Computed values

crystal & symmetry & theory & result \\
\hline
CsRbSiSeS2 & C2/m & r2SCAN+rVV10 shifted to the HSE06 gap & refractive index at 589 nm (along b) 1.91; refractive index at 589 nm (nearly perpendicular to the bc plane) 2.02; refractive index at 589 nm (at 3° from c) 2.07 \\
B$_{4}$Rh$_{15}$Y$_{5}$ & #123 & DFT (r2SCAN) & electrons per atom (filled shells, Y 4d) 2.0; band centre from the Fermi level (filled shells, Y 4d) -2.63 eV; electrons per atom (filled shells, Rh 4d) 8.3; band centre from the Fermi level (filled shells, Rh 4d) -2.51 eV; electrons per atom (filled shells, B 2p) 2.4; band centre from the Fermi level (filled shells, B 2p) -4.37 eV \\